With LAK ΔSCF on r2SCAN geometries, we obtain for an In atom (neighbours O at 2.11, 2.14, 2.18 and 2.27 Å; H at 1.76 Å; nearest metal Zn at 2.91 Å; 1.76 Å from the defect) at an O vacancy holding two H (charge 0; as two H on metals; the missing O was bonded to 2 In and 2 Zn; nearest metals In at 2.0 Å, Zn at 2.0 Å, Zn at 2.2 Å, In at 2.7 Å and Ga at 3.3 Å) in amorphous InGaZnO4 quenched at 3 K/ps (remark: not checked against measurements; a learned potential made the glass) a core-level In 3d binding-energy shift (relative to its element's mean in the defect-free film) of -0.08 eV.
With LAK ΔSCF on r2SCAN geometries, we obtain for an In atom (with a share of the trapped electrons; neighbours O at 2.17, 2.18, 2.23, 2.25 and 2.27 Å; nearest metal Ga at 2.70 Å; 4.92 Å from the defect) at an O vacancy holding one H (charge -1; as H on metal; the missing O was bonded to 1 In and 2 Ga; nearest metals Ga at 1.8 Å, In at 2.4 Å, Ga at 2.8 Å, In at 3.4 Å and Ga at 3.5 Å) in amorphous In-Ga-Zn-O (In:Ga:Zn = 3:2:1) (remark: not checked against measurements; a learned potential made the glass; it may ionize in a larger cell; metals trap two of the electrons, and in HSE06 such forms are almost never as stable as charge +1; without the cell's charged background, about 0.2 eV higher per unit of positive charge) a core-level In 3d binding-energy shift (relative to its element's mean in the defect-free film) of -0.98 eV.